Relaxed structures from a DFT study of SiH2I2 adsorbed on Ni/Si-terminated NiSi(111) precovered with 1.3 iPr-amd per nm²

They can include metastable forms and reference structures, such as a clean host or a free molecule. Learned potentials proposed many of the starting structures, and made any amorphous part.

A slab (C16H36I2N4Ni56Si65), relaxed in rev-vdW-DF2 with the first 68 atoms held:
179
Lattice="12.7812 0 0 -2.3901 12.0786 0 0 0 27.5" pbc="T T F"
Si 12.391 1.375 6
Si 5.402 4.395 6
Si 11.195 7.415 6
Si 4.207 10.434 6
Ni 7.761 0.351 6.214
Ni 0.773 3.371 6.214
Ni 6.566 6.391 6.214
Ni -0.422 9.41 6.214
Si 2.795 2.331 6.349
Si 8.588 5.351 6.349
Si 1.6 8.37 6.349
Si 7.393 11.39 6.349
Si 8.068 2.721 6.425
Si 1.08 5.741 6.425
Si 6.873 8.76 6.425
Si -0.115 11.78 6.425
Ni 10.09 1.681 6.56
Ni 3.102 4.701 6.56
Ni 8.895 7.721 6.56
Ni 1.907 10.74 6.56
Si 5.46 0.657 6.774
Si 11.253 3.677 6.774
Si 4.265 6.697 6.774
Si 10.058 9.716 6.774
Ni 4.741 2.824 7.511
Ni 10.534 5.844 7.511
Ni 3.546 8.863 7.511
Ni 9.339 11.883 7.511
Ni 1.213 1.257 7.78
Ni 7.007 4.277 7.78
Ni 0.018 7.296 7.78
Ni 5.811 10.316 7.78
Si 7.483 0.404 8.517
Si 0.494 3.424 8.517
Si 6.288 6.443 8.517
Si -0.701 9.463 8.517
Ni 8.646 2.4 8.731
Ni 1.658 5.42 8.731
Ni 7.451 8.439 8.731
Ni 0.463 11.459 8.731
Si 10.668 1.36 8.866
Si 3.16 1.75 8.942
Si 3.68 4.379 8.866
Si 8.953 4.77 8.942
Si 9.473 7.399 8.866
Si 1.965 7.789 8.942
Si 2.485 10.419 8.866
Si 7.758 10.809 8.942
Ni 5.182 0.71 9.077
Ni 10.975 3.73 9.077
Ni 3.987 6.749 9.077
Ni 9.78 9.769 9.077
Si 6.345 2.706 9.291
Si -0.643 5.725 9.291
Si 5.15 8.745 9.291
Si -1.838 11.765 9.291
Ni -0.167 1.853 10.028
Ni 5.627 4.873 10.028
Ni -1.362 7.892 10.028
Ni 4.432 10.912 10.028
Ni 9.087 0.286 10.296
Ni 2.099 3.305 10.296
Ni 7.892 6.325 10.296
Ni 0.903 9.345 10.296
Si 8.368 2.453 11.033
Si 1.38 5.472 11.033
Si 7.173 8.492 11.033
Si 0.185 11.512 11.033
Ni 9.54 4.447 11.212
Ni 2.55 7.488 11.244
Ni 3.733 1.46 11.306
Ni 8.306 10.498 11.261
Si 5.743 0.367 11.419
Si 11.578 3.403 11.421
Si 4.062 3.798 11.407
Si 4.556 6.419 11.399
Si 10.317 9.434 11.408
Si 11.023 0.786 11.463
Si 9.809 6.837 11.487
Si 2.849 9.842 11.478
Ni -2.151 11.792 11.533
Ni 6.106 2.741 11.598
Ni -0.925 5.772 11.587
Ni 4.853 8.777 11.566
Si 0.278 7.735 11.707
Si 1.418 1.721 11.79
Si 7.255 4.767 11.758
Si 6.017 10.789 11.787
Ni 7.662 0.922 12.634
Ni 0.738 3.917 12.617
Ni -0.563 9.941 12.632
Ni 6.399 6.964 12.668
Ni 9.934 2.341 12.82
Ni 2.983 5.336 12.792
Ni 1.695 11.329 12.841
Ni 8.798 8.421 12.943
Ni 4.562 3.326 13.596
Si 9.167 4.359 13.608
Si 2.23 7.361 13.649
Ni 11.565 0.472 13.687
Si 3.379 1.326 13.663
Ni 10.285 6.469 13.69
Si 7.986 10.466 13.655
Ni -0.104 7.462 13.842
Ni 3.242 9.482 13.755
Si -1.537 11.643 13.793
Ni 6.79 4.627 13.888
Si 5.28 8.534 13.888
Si 3.622 11.877 13.934
Ni 1.112 1.769 14.022
Si 11.872 2.818 13.986
Si -0.655 5.266 13.957
Ni 5.62 10.76 13.975
Si 10.823 8.75 14.092
Si 9.328 0.598 14.236
Si 6.503 2.311 14.163
Si 4.735 5.571 14.185
Si 8.087 6.501 14.191
Si 2.444 3.71 14.309
Si 0.959 9.517 14.255
H 7.096 2.212 15.562
H 0.454 3.772 15.921
H 6.084 6.801 15.898
H 9.27 8.048 15.867
N 10.961 9.181 15.905
N 2.405 4.368 16.044
N 4.372 5.696 16.011
N 0.435 9.938 15.981
H 2.428 10.374 16.035
H 3.324 0.438 16.307
Si 9.549 1.028 16.544
C -0.78 9.745 16.548
H 8.784 10.554 16.457
C 3.36 5.1 16.664
C 5.474 6.413 16.734
C 9.78 8.633 16.652
C 1.134 4.007 16.759
C 1.6 10.488 16.761
H 1.56 1.887 16.891
H 6.597 4.559 16.92
H 4.354 8.264 16.889
H 4.939 0.329 17.041
H 0.592 6.109 16.952
H 7.738 9.239 17.014
H 10.854 0.55 17.097
C 8.747 9.669 17.106
C 1.531 11.99 17.067
I 9.625 3.445 17.201
H 10.884 6.886 17.306
C 1.209 2.698 17.549
H -0.631 4.948 17.51
C 0.447 5.161 17.496
C 6.428 5.484 17.49
C 5.04 7.661 17.502
H 7.402 5.988 17.582
C 10.156 7.603 17.715
H 5.93 8.279 17.697
H 1.953 8.559 17.704
H 0.195 2.436 17.892
H 9.251 7.041 17.994
C 2.008 9.629 17.96
C -0.996 10.223 17.96
I 5.495 11.949 18.036
H 3.507 0.139 18.062
H -2.051 10.44 18.134
H -0.435 11.142 18.139
C 3.29 5.244 18.163
H 3.052 9.865 18.215
H 8.866 9.994 18.151
H 1.868 2.741 18.429
H 2.793 6.184 18.443
H 6.106 5.218 18.507
H 0.766 5.285 18.538
H 4.571 7.453 18.471
H 2.739 4.419 18.612
H 4.29 5.254 18.595
H 10.56 8.043 18.636
H -0.669 9.478 18.697
H 1.403 9.814 18.856

A slab (C16H36I2N4Ni56Si65), relaxed in rev-vdW-DF2 with the first 68 atoms held:
179
Lattice="12.7812 0 0 -2.3901 12.0786 0 0 0 27.5" pbc="T T F"
Si 12.391 1.375 6
Si 5.402 4.395 6
Si 11.195 7.415 6
Si 4.207 10.434 6
Ni 7.761 0.351 6.214
Ni 0.773 3.371 6.214
Ni 6.566 6.391 6.214
Ni -0.422 9.41 6.214
Si 2.795 2.331 6.349
Si 8.588 5.351 6.349
Si 1.6 8.37 6.349
Si 7.393 11.39 6.349
Si 8.068 2.721 6.425
Si 1.08 5.741 6.425
Si 6.873 8.76 6.425
Si -0.115 11.78 6.425
Ni 10.09 1.681 6.56
Ni 3.102 4.701 6.56
Ni 8.895 7.721 6.56
Ni 1.907 10.74 6.56
Si 5.46 0.657 6.774
Si 11.253 3.677 6.774
Si 4.265 6.697 6.774
Si 10.058 9.716 6.774
Ni 4.741 2.824 7.511
Ni 10.534 5.844 7.511
Ni 3.546 8.863 7.511
Ni 9.339 11.883 7.511
Ni 1.213 1.257 7.78
Ni 7.007 4.277 7.78
Ni 0.018 7.296 7.78
Ni 5.811 10.316 7.78
Si 7.483 0.404 8.517
Si 0.494 3.424 8.517
Si 6.288 6.443 8.517
Si -0.701 9.463 8.517
Ni 8.646 2.4 8.731
Ni 1.658 5.42 8.731
Ni 7.451 8.439 8.731
Ni 0.463 11.459 8.731
Si 10.668 1.36 8.866
Si 3.16 1.75 8.942
Si 3.68 4.379 8.866
Si 8.953 4.77 8.942
Si 9.473 7.399 8.866
Si 1.965 7.789 8.942
Si 2.485 10.419 8.866
Si 7.758 10.809 8.942
Ni 5.182 0.71 9.077
Ni 10.975 3.73 9.077
Ni 3.987 6.749 9.077
Ni 9.78 9.769 9.077
Si 6.345 2.706 9.291
Si -0.643 5.725 9.291
Si 5.15 8.745 9.291
Si -1.838 11.765 9.291
Ni -0.167 1.853 10.028
Ni 5.627 4.873 10.028
Ni -1.362 7.892 10.028
Ni 4.432 10.912 10.028
Ni 9.087 0.286 10.296
Ni 2.099 3.305 10.296
Ni 7.892 6.325 10.296
Ni 0.903 9.345 10.296
Si 8.368 2.453 11.033
Si 1.38 5.472 11.033
Si 7.173 8.492 11.033
Si 0.185 11.512 11.033
Ni 3.71 1.446 11.245
Ni 9.536 4.429 11.202
Ni 2.503 7.475 11.244
Ni 8.306 10.501 11.262
Si 5.757 0.395 11.385
Si 11.023 0.794 11.447
Si 11.571 3.4 11.409
Si 4.037 3.809 11.444
Si 4.532 6.417 11.377
Si 10.333 9.414 11.389
Si 2.831 9.857 11.44
Ni 4.835 8.775 11.538
Ni -2.153 11.789 11.537
Ni 6.064 2.745 11.583
Ni -0.948 5.766 11.593
Si 9.807 6.786 11.57
Si 7.253 4.735 11.775
Si 1.415 1.72 11.901
Si 0.214 7.781 11.867
Si 6.018 10.772 11.86
Ni 6.51 6.907 12.431
Ni 7.69 0.898 12.59
Ni 0.735 3.933 12.615
Ni -0.499 9.977 12.608
Ni 9.952 2.352 12.823
Ni 2.971 5.396 12.824
Ni 1.753 11.429 12.801
Ni 8.709 8.36 12.873
Si 3.481 1.454 13.611
Si 9.194 4.427 13.566
Si 2.221 7.418 13.628
Ni 3.361 9.506 13.638
Ni 11.51 0.506 13.685
Ni 4.569 3.518 13.651
Si 8.05 10.485 13.654
Si 5.346 8.389 13.837
Si -1.654 11.603 13.827
Si -0.49 5.414 13.902
Si 4.983 5.892 13.933
Ni 10.268 6.549 13.932
Si 10.582 9.071 13.929
Si 3.69 11.909 13.943
Si 6.472 2.366 13.97
Si 11.902 2.859 13.965
Ni 6.886 4.635 13.972
Ni 5.708 10.745 14.148
Ni -0.162 7.774 14.191
Si 1.202 9.678 14.21
Si 9.29 0.642 14.268
Ni 1.188 1.8 14.258
Si 2.395 3.75 14.299
Si 7.891 6.662 14.333
H 9.856 6.441 15.478
H 9.712 2.802 15.688
H 3.573 5.63 15.679
H -0.068 7.947 15.838
H 0.665 11.906 15.934
N 8.914 0.957 16.011
Si 11.189 7.329 15.952
H 4.377 9.276 16.012
N 2.364 4.048 16.087
N 5.501 10.971 16.13
N 1.454 1.926 16.292
H 0.617 0.052 16.395
C 9.451 2.219 16.588
C 3.219 5.154 16.611
H 11.386 1.283 16.747
H 1.649 6.649 16.719
C 5.922 12.055 16.747
H 7.47 3.099 16.819
H 4.909 3.797 16.812
C 4.787 9.879 16.84
C 1.951 3.003 16.867
H 6.519 8.571 16.889
C 1.329 0.626 17.013
C 0.286 11.979 16.966
H 3.02 11.116 17.112
H 5.256 5.478 17.243
I 9.903 9.14 17.203
C 10.761 1.976 17.328
C 8.44 3.091 17.34
C 4.497 4.684 17.318
C 2.495 6.294 17.324
H 11.311 2.922 17.437
H 8.816 4.125 17.352
H 3.207 7.126 17.435
H 0.183 10.96 17.372
H 3.426 0.439 17.569
C 5.752 8.952 17.582
C 3.544 10.302 17.636
H 2.849 9.449 17.685
I -1.106 5.709 17.858
H 5.202 8.088 17.988
C 8.129 0.18 18.229
H 10.614 1.555 18.334
H 2.113 6.043 18.323
H 7.183 0.706 18.425
H 8.286 2.787 18.384
C 2.074 3.15 18.364
H 4.356 4.456 18.383
H 6.272 9.44 18.42
C 0.78 0.559 18.45
H -0.058 1.238 18.631
H 2.348 4.165 18.641
H -1.979 11.611 18.599
H 8.938 0.775 18.654
H 3.748 10.62 18.666
H 2.829 2.464 18.772
H 1.115 2.928 18.84
H 5.712 11.303 18.754
H 1.551 0.734 19.21

A slab (C16H36I2N4Ni56Si65), relaxed in rev-vdW-DF2 with the first 68 atoms held:
179
Lattice="12.7812 0 0 -2.3901 12.0786 0 0 0 27.5" pbc="T T F"
Si 12.391 1.375 6
Si 5.402 4.395 6
Si 11.195 7.415 6
Si 4.207 10.434 6
Ni 7.761 0.351 6.214
Ni 0.773 3.371 6.214
Ni 6.566 6.391 6.214
Ni -0.422 9.41 6.214
Si 2.795 2.331 6.349
Si 8.588 5.351 6.349
Si 1.6 8.37 6.349
Si 7.393 11.39 6.349
Si 8.068 2.721 6.425
Si 1.08 5.741 6.425
Si 6.873 8.76 6.425
Si -0.115 11.78 6.425
Ni 10.09 1.681 6.56
Ni 3.102 4.701 6.56
Ni 8.895 7.721 6.56
Ni 1.907 10.74 6.56
Si 5.46 0.657 6.774
Si 11.253 3.677 6.774
Si 4.265 6.697 6.774
Si 10.058 9.716 6.774
Ni 4.741 2.824 7.511
Ni 10.534 5.844 7.511
Ni 3.546 8.863 7.511
Ni 9.339 11.883 7.511
Ni 1.213 1.257 7.78
Ni 7.007 4.277 7.78
Ni 0.018 7.296 7.78
Ni 5.811 10.316 7.78
Si 7.483 0.404 8.517
Si 0.494 3.424 8.517
Si 6.288 6.443 8.517
Si -0.701 9.463 8.517
Ni 8.646 2.4 8.731
Ni 1.658 5.42 8.731
Ni 7.451 8.439 8.731
Ni 0.463 11.459 8.731
Si 10.668 1.36 8.866
Si 3.16 1.75 8.942
Si 3.68 4.379 8.866
Si 8.953 4.77 8.942
Si 9.473 7.399 8.866
Si 1.965 7.789 8.942
Si 2.485 10.419 8.866
Si 7.758 10.809 8.942
Ni 5.182 0.71 9.077
Ni 10.975 3.73 9.077
Ni 3.987 6.749 9.077
Ni 9.78 9.769 9.077
Si 6.345 2.706 9.291
Si -0.643 5.725 9.291
Si 5.15 8.745 9.291
Si -1.838 11.765 9.291
Ni -0.167 1.853 10.028
Ni 5.627 4.873 10.028
Ni -1.362 7.892 10.028
Ni 4.432 10.912 10.028
Ni 9.087 0.286 10.296
Ni 2.099 3.305 10.296
Ni 7.892 6.325 10.296
Ni 0.903 9.345 10.296
Si 8.368 2.453 11.033
Si 1.38 5.472 11.033
Si 7.173 8.492 11.033
Si 0.185 11.512 11.033
Ni 3.735 1.419 11.213
Ni 9.519 4.439 11.215
Ni 8.321 10.496 11.237
Ni 2.506 7.483 11.265
Si 5.776 0.391 11.401
Si 11.545 3.385 11.406
Si 4.527 6.394 11.416
Si 10.354 9.439 11.41
Si 2.831 9.86 11.439
Si 11.023 0.787 11.47
Si 4.019 3.794 11.504
Ni -0.962 5.751 11.529
Si 9.81 6.825 11.472
Ni 4.827 8.764 11.528
Ni 6.054 2.751 11.575
Ni -2.125 11.807 11.591
Si 1.443 1.732 11.792
Si 7.233 4.745 11.792
Si 0.21 7.762 11.878
Si 6.019 10.771 11.854
Ni 0.712 3.921 12.534
Ni 6.494 6.922 12.517
Ni 7.705 0.915 12.605
Ni -0.499 9.977 12.621
Ni 9.948 2.374 12.844
Ni 8.726 8.386 12.85
Ni 1.774 11.428 12.831
Ni 2.938 5.376 12.874
Si 3.423 1.422 13.581
Si 9.209 4.436 13.596
Si 8.085 10.501 13.598
Ni 11.518 0.514 13.709
Ni 4.516 3.514 13.729
Ni 10.311 6.526 13.687
Si 2.239 7.464 13.651
Ni 3.333 9.543 13.659
Si -0.498 5.437 13.825
Si 5.241 8.394 13.815
Si 6.45 2.392 13.94
Ni 1.065 1.652 13.989
Si 11.91 2.884 13.994
Ni 6.853 4.669 13.986
Si 4.907 5.882 14.026
Si 10.666 8.902 13.978
Si -1.734 11.457 13.973
Si 3.74 11.898 13.951
Ni 5.761 10.739 14.139
Ni -0.075 7.779 14.179
Si 9.309 0.663 14.267
Si 2.29 3.575 14.297
Si 8.084 6.586 14.281
Si 1.139 9.741 14.284
H 9.36 2.855 15.734
H 1.173 12.02 15.675
H 6.324 8.686 15.86
N 9.046 0.872 16.053
H -1.198 6.246 16.113
N 0.897 10.038 16.056
N 6.158 10.703 16.119
N -0.096 7.956 16.184
H 1.117 5.577 16.519
C 9.23 2.23 16.635
C 1.13 11.411 16.596
C 6.259 9.358 16.74
H 3.304 11.229 16.673
H 7.073 2.517 16.773
C 0.4 9.004 16.804
H 4.117 9.031 16.809
C 6.458 11.807 16.772
H 11.371 1.948 16.947
C -0.646 6.78 16.905
H -1.007 11.68 16.949
H 8.418 9.517 16.962
C 7.983 2.782 17.332
C 2.481 11.626 17.287
H 5.032 0.631 17.409
H 2.394 0.995 17.377
H 8.04 3.882 17.356
C 0.455 5.825 17.365
C -0.047 11.974 17.401
C 10.512 2.412 17.455
H 10.718 3.49 17.547
I 4.014 3.937 17.451
H 7.714 7.985 17.527
C 4.989 8.923 17.473
C 7.562 9.075 17.499
H 10.402 7.888 17.625
H 0.013 4.884 17.729
H 5.077 7.861 17.751
C 11.062 7.075 17.963
H 10.437 6.174 18.079
H 1.082 6.237 18.17
C 0.48 9.094 18.308
H 2.544 11.166 18.285
C 6.612 11.846 18.271
H 7.873 2.438 18.372
H 4.801 9.501 18.391
H 10.434 2.004 18.473
H 7.567 9.437 18.536
H -0.035 11.663 18.455
H 7.676 11.806 18.549
H 1.271 9.78 18.617
H 8.587 0.694 18.676
H 0.697 8.111 18.736
H -0.469 9.446 18.735
H 6.096 11.007 18.742
H -1.323 7.327 18.955
Si 4.96 4.023 19.724
H 5.59 2.711 20.041
I 6.713 5.749 19.963
H 3.899 4.345 20.717

A slab (C16H36I2N4Ni56Si65), relaxed in rev-vdW-DF2 with the first 68 atoms held:
179
Lattice="12.7812 0 0 -2.3901 12.0786 0 0 0 27.5" pbc="T T F"
Si 12.391 1.375 6
Si 5.402 4.395 6
Si 11.195 7.415 6
Si 4.207 10.434 6
Ni 7.761 0.351 6.214
Ni 0.773 3.371 6.214
Ni 6.566 6.391 6.214
Ni -0.422 9.41 6.214
Si 2.795 2.331 6.349
Si 8.588 5.351 6.349
Si 1.6 8.37 6.349
Si 7.393 11.39 6.349
Si 8.068 2.721 6.425
Si 1.08 5.741 6.425
Si 6.873 8.76 6.425
Si -0.115 11.78 6.425
Ni 10.09 1.681 6.56
Ni 3.102 4.701 6.56
Ni 8.895 7.721 6.56
Ni 1.907 10.74 6.56
Si 5.46 0.657 6.774
Si 11.253 3.677 6.774
Si 4.265 6.697 6.774
Si 10.058 9.716 6.774
Ni 4.741 2.824 7.511
Ni 10.534 5.844 7.511
Ni 3.546 8.863 7.511
Ni 9.339 11.883 7.511
Ni 1.213 1.257 7.78
Ni 7.007 4.277 7.78
Ni 0.018 7.296 7.78
Ni 5.811 10.316 7.78
Si 7.483 0.404 8.517
Si 0.494 3.424 8.517
Si 6.288 6.443 8.517
Si -0.701 9.463 8.517
Ni 8.646 2.4 8.731
Ni 1.658 5.42 8.731
Ni 7.451 8.439 8.731
Ni 0.463 11.459 8.731
Si 10.668 1.36 8.866
Si 3.16 1.75 8.942
Si 3.68 4.379 8.866
Si 8.953 4.77 8.942
Si 9.473 7.399 8.866
Si 1.965 7.789 8.942
Si 2.485 10.419 8.866
Si 7.758 10.809 8.942
Ni 5.182 0.71 9.077
Ni 10.975 3.73 9.077
Ni 3.987 6.749 9.077
Ni 9.78 9.769 9.077
Si 6.345 2.706 9.291
Si -0.643 5.725 9.291
Si 5.15 8.745 9.291
Si -1.838 11.765 9.291
Ni -0.167 1.853 10.028
Ni 5.627 4.873 10.028
Ni -1.362 7.892 10.028
Ni 4.432 10.912 10.028
Ni 9.087 0.286 10.296
Ni 2.099 3.305 10.296
Ni 7.892 6.325 10.296
Ni 0.903 9.345 10.296
Si 8.368 2.453 11.033
Si 1.38 5.472 11.033
Si 7.173 8.492 11.033
Si 0.185 11.512 11.033
Ni 3.736 1.419 11.211
Ni 9.517 4.441 11.219
Ni 8.319 10.497 11.24
Ni 2.507 7.483 11.266
Si 5.777 0.391 11.4
Si 11.547 3.388 11.404
Si 4.528 6.392 11.42
Si 10.353 9.439 11.408
Si 2.832 9.86 11.439
Si 11.024 0.787 11.464
Si 4.019 3.793 11.507
Ni -0.961 5.751 11.53
Si 9.811 6.825 11.47
Ni 4.827 8.763 11.527
Ni 6.055 2.751 11.578
Ni -2.125 11.806 11.587
Si 1.444 1.731 11.791
Si 7.231 4.747 11.799
Si 0.212 7.761 11.875
Si 6.016 10.773 11.856
Ni 0.719 3.919 12.532
Ni 6.492 6.924 12.522
Ni 7.704 0.917 12.609
Ni -0.499 9.975 12.617
Ni 9.95 2.373 12.838
Ni 8.725 8.385 12.849
Ni 1.772 11.429 12.829
Ni 2.939 5.376 12.877
Si 3.428 1.429 13.576
Si 9.204 4.427 13.603
Si 8.081 10.5 13.604
Ni 11.524 0.512 13.697
Ni 4.519 3.515 13.731
Ni 10.311 6.519 13.682
Si 2.241 7.463 13.654
Ni 3.336 9.545 13.658
Si -0.493 5.434 13.826
Si 5.253 8.409 13.814
Si 6.455 2.395 13.947
Ni 1.072 1.653 13.987
Si 11.919 2.882 13.983
Ni 6.849 4.671 13.999
Si 4.904 5.887 14.036
Si 10.665 8.901 13.969
Si -1.73 11.458 13.962
Si 3.731 11.903 13.951
Ni 5.757 10.759 14.145
Ni -0.08 7.775 14.172
Si 9.32 0.667 14.266
Si 2.292 3.579 14.316
Si 8.086 6.586 14.279
Si 1.141 9.736 14.278
H 1.017 12.027 15.633
H 9.76 2.788 15.741
H 6.136 8.72 15.924
N 0.883 10.038 16.044
N 9.107 0.889 16.054
H 11.478 6.301 16.098
N 6.093 10.749 16.129
N -0.141 7.97 16.172
C 9.516 2.195 16.64
H 0.953 5.515 16.552
C 1 11.433 16.563
H 7.468 2.929 16.711
H 3.179 11.454 16.685
H 4.829 3.278 16.78
H 3.549 5.417 16.813
C 0.366 9.013 16.792
H 3.919 9.22 16.751
C 6.077 9.418 16.784
C 6.434 11.844 16.777
C -0.745 6.824 16.893
H -1.155 11.457 16.916
H 11.56 1.51 16.985
H 8.226 9.486 17.113
H 2.056 0.919 17.218
C 8.383 2.962 17.322
C 2.31 11.769 17.282
C -0.24 11.908 17.33
H 4.757 0.784 17.41
H 8.672 4.021 17.412
C 0.308 5.835 17.387
C 10.806 2.15 17.468
H 11.224 3.167 17.521
C 4.748 9.089 17.465
Si 4.224 4.354 17.607
H 7.435 7.982 17.635
H 10.332 8.002 17.572
C 7.328 9.076 17.605
H -0.179 4.937 17.797
H 4.759 8.038 17.791
C 10.96 7.171 17.931
H 10.305 6.293 18.052
H 0.956 6.247 18.176
H 8.145 2.605 18.334
C 0.449 9.11 18.296
H 4.548 9.715 18.347
H 2.392 11.316 18.281
C 6.53 11.895 18.28
H -0.186 11.691 18.407
H 10.646 1.807 18.499
H 7.297 9.434 18.643
H 1.249 9.791 18.594
H 7.569 11.755 18.61
H 8.578 0.785 18.654
H 0.659 8.129 18.73
H -0.493 9.475 18.727
H 5.915 11.118 18.738
H -1.429 7.425 18.924
I 6 5.416 18.962
I 2.599 3.338 19.169
